Simulation summary

When the reaction aniline → C6H6N* + H* (by C-H scission) on bare Co(0001) surface (0.84 nm² cell, gas at 10 Pa) is calculated with transition-state theory on r2SCAN+rVV10 (remark: this method missed its lab check on sticking probabilities; assumes that the H is carried off; with estimated vibrations), the log₁₀ of the net reaction rate per surface site (s⁻¹) at 150 °C, side reactions ignored is 1.2, the log₁₀ of the net reaction rate per surface site (s⁻¹) at 250 °C, side reactions ignored is 3.5, the log₁₀ of the net reaction rate per surface site (s⁻¹) at 350 °C, side reactions ignored is 4.3 and the log₁₀ of the net reaction rate per surface site (s⁻¹) at 450 °C, side reactions ignored is 4.3.
When the reaction Si-H + CH3OH → Si-OCH3 + H2 of one molecule with one Si-H bond in hydrogenated amorphous silicon nitride (a-SiN:H, 20 at.% H, Si₄₄N₆₂H₂₆ supercell) (at one 1.49 Å bond picked for a low product, with the attacked Si bonded to 1 H and 3 N, and the leaving H to 1 Si) is calculated with r2SCAN+rVV10 (remark: this method missed its lab check on reaction energies; the glass is a bond-switching model), the net reaction energy (zero at infinitely separated molecule and glass, byproduct evolved as free gas, exothermic negative) is -1.57 eV.
We ran HSE06 on r2SCAN geometries on an O atom (bonded to 2 Ga and 1 Zn; 2.68 Å from the defect) at interstitial H (charge -1; as H on metal; nearest metals Ga at 1.9 Å, In at 1.9 Å, Ga at 3.2 Å, Ga at 3.2 Å and Ga at 3.4 Å) in non-crystalline InGaZnO₄ (remark: such values missed their lab check; a learned potential made the glass; usually not the lowest form at this charge; includes a lasting rearrangement of the glass) and found that its C_Q(¹⁷O) is 4.28 MHz.
When AlCl₃ bound to hydroxylated bixbyite-phase Y₂O₃(111), areal density of bridging OH 3.1/nm² (coverage 0.52 per nm², intact) is calculated with r2SCAN+rVV10 (remark: not checked against measurements; counts from the monomer, though the vapour can be largely dimers), the energy of adsorption, negative when adsorption is favorable is -4.12 eV.
When the reaction NH3(g) → NH2* + H* (dissociative adsorption; NH2 goes to the Al adatom and H to the N rest atom) at an adatom and the nearest rest atom (bare Al and bare N) on clean AlN(000-1)-(2×2) surface with Al adatoms (1.00 nm² cell) is calculated with transition-state theory on HSE06-D3(BJ)//r2SCAN+rVV10 (remark: r2SCAN+rVV10 missed its lab check on barriers), the log10 k (s⁻¹) for barrier crossing from the adsorbed state, 1100 °C is 10.6, the log10 k (s⁻¹) for barrier crossing from the adsorbed state, 1350 °C is 10.8 and the log10 k (s⁻¹) for barrier crossing from the adsorbed state, 1600 °C is 10.9.
We ran a mean-field microkinetic model on rev-vdW-DF2 (worse than guessing on published processes) on thermal ALD of IrAl on Al/Ir-terminated IrAl(110) from Ir(EtCp)(cod), then Al(CH3)3, then H2 (doses: 10 Pa for 2 s then 100 Pa for 10 s then 100 Pa for 10 s, with 5 s purges, cod: 1,5-cyclooctadiene) (remark: this model missed its lab check; the model has no sink for the precursor's carbon, so any that stays limits growth; no growth of IrAl; that may be false, as this functional puts deposition too far uphill) and found that its net growth per cycle of aluminum at a deposition temperature of 100 °C is 0.00 atoms/nm² and its net growth per cycle of iridium at a deposition temperature of 100 °C is 0.00 atoms/nm².
We ran r2SCAN+rVV10 on the band of the bend of GeH bonded to three Si (mixed with the bend of GeH bonded to two Ge and Si; 2 modes per cell) on Si0.5Ge0.5(100), with OH on each dimer's Si and H on its Ge, on alternate sides of the row (1.2 nm² cell) (remark: not checked against measurements; this method's intensities are noisy on Si and Ge, and weak ones by twofold or more; one random arrangement of the alloy) and found that its surface-normal component of the infrared intensity per cell is 1.8 km/mol.
We ran CCSD(T)//ωB97X-D3(BJ) on CF₃CH₂CH₃ → CF₃ + C₂H₅ (gas phase) (parent molecule: 1,1,1-trifluoropropane) (remark: not checked against measurements) and found that its BDE(0 K) is 4.35 eV.